formula & system & theory & remark & 200 °C forward rate constant per site at unit coverages, log10(k/s⁻¹) & 300 °C forward rate constant per site at unit coverages, log10(k/s⁻¹) & 400 °C forward rate constant per site at unit coverages, log10(k/s⁻¹) \\
\hline
reaction MoCp(CO)2(NO)* + O* → Mo(CO)2(NO)* + cyclo[CH(O)CHCHCHCH]* on Mo(110) precovered with 11.4 O per nm² & surface cell area 1.75 nm² & harmonic transition-state theory on rev-vdW-DF2 & this method missed its lab check on clean surfaces' barriers; the layer rearranges into a higher form than its reference, and a lower one may exist; the layer rearranges into a lower form than its reference; the layer has a lower arrangement that the search missed; the path's real top is probably higher; only an estimate, as no saddle converged; may be too fast, as any rise to the separated fragments isn't counted & -30.5 & -22.7 & -17.2 \\